amorphous SiO2 surface bearing 4.1 OH groups per nm², reaction O-H* + Hf(OtBu)4 → O-Hf(OtBu)3* + tBuOH (Hf(OtBu)4 = tetrakis(tert-butoxo)hafnium) at a full inhibitor layer of bis(dimethylamino)dimethylsilane (bound by SiMe2(NMe2)2 + H* → SiC4H12N* + C2H7N; 2.1 per nm²), less one molecule per cell,, 1.45 nm² cell / optB88-vdW//r²SCAN+rVV10 (remark: not checked against measurements; one patch of a glass that a learned potential made; the reference layer relaxed to a lower form; the slab has a lower form) / ETS relative to the separated reactants -0.93 eV / reaction energy before product desorption, relative to the separated reactants -1.30 eV / energy of the separated products relative to the separated reactants -0.95 eV
gaseous [W(OMe)5]2 / PBE0-D3(BJ) (remark: a ground state's spin is unsure) / shortest W-O distance, centre to ligand 1.895 angstrom / maximum W-O distance between the central atom and its ligands 2.111 angstrom / q_IAO of the central W 1.82 e / Q_Bader of the central W 2.87 e / intramolecular distance between the two central atoms 3.333 angstrom
loss of one H atom from adsorbed Ti(NH2)Cl4 to the N/Ti-terminated TiN(100) surface, leaving Ti(NH)Cl4* and H* / r²SCAN+rVV10//rev-vdW-DF2 (remark: this method puts whole depositions too far uphill) / ΔrE for separately adsorbed species 0.74 eV
clean (111) surface of copper, reaction [C2H5S]* + Ru(EtCp)2 → EtCp* + [C2H5S]Ru(EtCp) (Ru(EtCp)2 = bis(ethylcyclopentadienyl)ruthenium) at a full inhibitor layer of ethanethiol (bound by EtSH → C2H5S* + ½ H2; 6.1 per nm²), less one molecule per cell,, 1.48 nm² cell, gas at 10 Pa / transition-state theory on optB88-vdW//r²SCAN+rVV10 (remark: not checked against measurements; a lower path may exist; from a constrained structure, not a true saddle; with estimated vibrations) / log10 of net reaction events per site per second at 150 °C, disregarding competing reactions -38.1 / log10 of net reaction events per site per second at 250 °C, disregarding competing reactions -30.9 / log10 of net reaction events per site per second at 350 °C, disregarding competing reactions -26.0
tetragonal rutile tin dioxide, tin–oxygen divacancy, charge -2, atom: O with 2 Sn at 1.92 to 1.94 Å, 2.2 Å from the defect / r²SCAN ΔSCF (remark: such values missed their lab check) / O 1s core-level shift (CLS) referenced to the ideal bulk crystal -2.40 eV / initial-state component of the oxygen 1s XPS chemical shift, referenced to the defect-free host -2.46 eV / final-state relaxation contribution to the O 1s BE shift from the perfect-lattice value 0.06 eV
gas-phase formation of MoO2(NH2NH)Br and HBr from MoO2Br2 and N2H4 by protonolysis / r²SCAN-D4//ωB97X-D3(BJ) (remark: the same calculation in ωB97M-V missed its lab check on activation energies) / H(TS) − ΣH(isolated starting reactants) at 298 K for step 1 of 2 on the singlet path -4.8 kJ/mol
m-hafnium oxide, sulfur-on-oxygen substitution, on the O site with 3 Hf neighbours at a mean 2.08 Å, net spin 0 μB at charge +6 and 1 μB at charge +5, in a metastable form at charge +5 / DD-r²SCAN (remark: it has rearranged away from the named sites; the same atoms are lower as another defect; one charge is never the lowest (negative U); an unsure charge correction; the carrier changes its orbital on the way; the host also self-traps holes; such barriers missed their lab check, and real ones can be far lower) / classical hole capture barrier at charge +5 from the configuration coordinate diagram 0.03 eV / Marcus barrier for hole capture in charge state +5 0.11 eV
decomposition of adsorbed AlH(CH2CHCH2) to adsorbed AlH and adsorbed CH2CHCH2 on Al/Co-terminated CoAl(110) / r²SCAN+rVV10//rev-vdW-DF2 (remark: this method puts whole depositions too far uphill; the slab's lower magnetic state isn't used) / ΔrE for separately adsorbed species 0.06 eV
10-cation-layer rutile (P42/mnm) TiO2(001) slab in vacuum, at -2% biaxial strain, bare / LDA on r²SCAN+rVV10 geometries (remark: not checked against measurements; these methods wrongly put other TiO2 phases below rutile) / energy relative to the bulk rutile (P42/mnm) phase without strain 411.0 meV per cation / energy of the equally strained crystal that it was cut from relative to the bulk rutile (P42/mnm) phase without strain 9 meV per cation
gas-phase dissociation TeH(OMe)⁻ → TeH + OCH3⁻ / ωB97M-V//ωB97X-D3(BJ) (remark: not checked against measurements) / ΔE_diss(0 K) 1.19 eV
isolated system of one neutral platinum atom and one neutral gold atom, lowest electronic state found, classical scattering by the repulsive part of the potential, by centre-of-mass energy / scalar-relativistic ωB97M-V (remark: not checked against measurements) / σMT(E = 100 eV) 5.79 Å² / σMT(E = 300 eV) 3.87 Å² / σMT(E = 1000 eV) 2.31 Å² / σMT(E = 3000 eV) 1.35 Å²
NH2/NH-terminated amorphous Si3N4 (4.3 NH2/nm², 4.3 NH/nm²), reaction Zr(NMe2)4 → ZrC8H24N4* (in which the surface's N-Si bond parts; Zr(NMe2)4 = tetrakis(dimethylamido)zirconium), 1.16 nm² cell / ωB97M-V//r²SCAN+rVV10 (remark: not checked against measurements; its edge-sharing tetrahedra may be unusually reactive; one patch of a glass that a learned potential made; other bonds change too; the slab has a lower form) / reaction energy with the products still adsorbed and the surface annealed, referenced to the separated reactants -2.04 eV
rhombohedral germanium telluride, chromium-on-germanium substitution / HSE06 (remark: spin-orbit coupling matters here, and is left out; less sure for a partly filled d or f shell; this method missed its lab check) / (0/-) charge transition level above the VBM 0.50 eV / (0/-) charge transition level below the CBM 0.23 eV
reactant-complex minimum on the gas-phase potential energy surface for the oxidative addition Rh(CH2CHCH2)(CO) + NH3 → RhH(CH2CHCH2)(NH2)(CO), singlet / r²SCAN-D4//ωB97X-D3(BJ) (remark: not checked against measurements) / enthalpy relative to the separated reactants at 298 K -123.5 kJ/mol
Fe-doped, O-deficient tetragonal Hf0.5Zr0.5O2 (P42/nmc) with Fe on 6.25% of cation sites and compensating vacancies on 1.56% of O sites, stress-free, one quasi-random Hf15Zr15Fe2O63 cell / r2SCAN (remark: not checked against measurements) / pseudocubic short-axis length 5.075 angstrom / intermediate pseudo-cubic cell parameter 5.083 angstrom / longest pseudocubic lattice constant 5.203 angstrom
the Ni adatom on Al/Ni-terminated D513 Ni2Al3(11-20), ideal cut / r²SCAN + transition-state theory with r²SCAN vibrations (remark: this method missed its lab check on pure metals' adatoms; uses lower magnetic states in which it wasn't relaxed; this ideal face wouldn't be stable in equilibrium) / lg D_defect (D in cm²/s, 300 °C, along [001]) -21.7 / log10 surface mass diffusivity δD [cm³/s], stoichiometric crystal, [001] direction, 100 °C -44.6 / log10 surface mass diffusivity δD [cm³/s], stoichiometric crystal, [001] direction, 300 °C -32.3 / log10 surface mass diffusivity δD [cm³/s], stoichiometric crystal, [001] direction, 400 °C -28.9
aqueous-phase silicon–nitrogen bond scission by F⁻ in silicon oxynitride modeled as the Si(OSiH3)2(NH2)-NHSiH3 cluster, 3 further explicit waters, etchant at 1 mol/L, associative path / ωB97M-V/C-PCM//B3LYP-D4 (remark: this method missed its lab check; in ωB97M-V/SMD it lies below a neighboring minimum, so is no barrier from that side) / G(TS4) − G(separated reactants) for H transfer at 25 °C 49.8 kJ/mol / ΔG‡ of TS5 measured from the separated reactants (H-transfer step, 25 °C) 64.2 kJ/mol
hydroxylated wurtzite ZnO(0001) (5.6 bridging OH nm⁻²), reaction O-InMe2* + H2O → O-InMe(OH)* + CH4 (co-reactant's ligand exchange; following O-H* + InMe3 → O-InMe2* + CH4; the grafted In is bonded to one O and one OH of the surface), 1.08 nm² cell / ωB97M-V//r²SCAN+rVV10 (remark: not checked against measurements; the polar slab has an unscreened field) / E_ads before reaction (negative = bound) -1.09 eV / overall reaction energy, from separated reactants to separated products -1.17 eV / overall reaction energy at the best site found, separated reactants to separated products -1.30 eV / energy change from separated reactants to products still adsorbed on the surface -1.47 eV / E_des (product) 0.31 eV
aluminum nitride, missing nitrogen atom, net spin 0 μB at charge +1 and 1 μB at charge 0 / DD-r²SCAN (remark: such values missed their lab check) / Franck–Condon shift dFC in charge state +1, from the geometry of charge state 0 1.00 eV / mean number of phonons emitted (Huang–Rhys factor) on relaxing in charge state +1 from the charge 0 geometry 19 / ħΩ (charge +1, +1/0 configuration coordinate) 46 meV / Franck–Condon shift dFC in charge state 0, from the geometry of charge state +1 0.98 eV / mean number of phonons emitted (Huang–Rhys factor) on relaxing in charge state 0 from the charge +1 geometry 18 / ħΩ (charge 0, +1/0 configuration coordinate) 48 meV
gas-phase dissociation PH(tBu) → PH + tBu / B2GP-PLYP-D3(BJ)//ωB97X-D3(BJ) (remark: not checked against measurements) / BDE at 0 K 2.53 eV
WCl5 on the hydroxylated (0001) surface of hexagonal La2O3 carrying 10.0 OH groups per nm², coverage 0.83 per nm², intact / r²SCAN+rVV10 (remark: not checked against measurements; one of several forms of this termination; the surface is metastable, as it has a lower form; a bond of the surface opens) / adsorbate binding energy Eb (more negative = stronger binding) -4.64 eV
reaction Ru(C6H6)(chd)* + O* → Ru(C6H6)* + cyclo[CH(O)CH2CH2CHCHCH]* on Ru(0001), chd: 1,3-cyclohexadiene / RPBE//rev-vdW-DF2 (remark: this method puts whole depositions too far uphill) / ΔrE for separately adsorbed species -1.04 eV
an adatom of F on free-standing monolayer arsenene (buckled honeycomb) / r²SCAN+rVV10 (remark: not checked against measurements) / E_form (neutral, from F2 gas) -1.79 eV
pristine iridium (111) substrate, surface Ir atom (bonded to 9 Ir, and to Cl of the adsorbate; level with the adsorbate-free surface's top heavy atom; one of 6 alike) beside reacted SOCl2 (split into OS (on Ir) and 2 × Cl (on Ir)), coverage 0.98 per nm² / r²SCAN on r²SCAN+rVV10 geometries (remark: other products may be lower) / Ir Bader charge (ground state) 0.06 e / Bader charge on Ir in the core-hole state, including the charge of the hole -0.10 e / initial-state ΔBE(Ir 4f7/2) range across like atoms (max − min) 0.12 eV